| Compound | Space group | Theory | Result |
|---|---|---|---|
| NiMn2 | I41/amd, No. 141 | DFT (r2SCAN) | ε_2 at 3 eV excluding the intraband (Drude) term 21; ε_2 at 5 eV excluding the intraband (Drude) term 6.9 |
| Rh2Ni | P4/nmm, No. 129 | DFT (r2SCAN) | ε_2 at 0.5 eV excluding the intraband (Drude) term 191; ε_2 at 0.75 eV excluding the intraband (Drude) term 100; ε_2 at 1 eV excluding the intraband (Drude) term 70; ε_2 at 1.25 eV excluding the intraband (Drude) term 60; ε_2 at 1.5 eV excluding the intraband (Drude) term 47; ε_2 at 2 eV excluding the intraband (Drude) term 27 |
| FeMn2Ta3 | P4/mmm, No. 123 | DFT (r2SCAN) | ε_2 at 3 eV excluding the intraband (Drude) term 27; ε_2 at 5 eV excluding the intraband (Drude) term 16 |
| ZnAg3Sr2Ge4 | P-4m2, No. 115 | DFT (r2SCAN) | ε_2 at 0.5 eV excluding the intraband (Drude) term 93; ε_2 at 0.75 eV excluding the intraband (Drude) term 37; ε_2 at 1 eV excluding the intraband (Drude) term 27; ε_2 at 1.25 eV excluding the intraband (Drude) term 17; ε_2 at 1.5 eV excluding the intraband (Drude) term 11; ε_2 at 2 eV excluding the intraband (Drude) term 5.5 |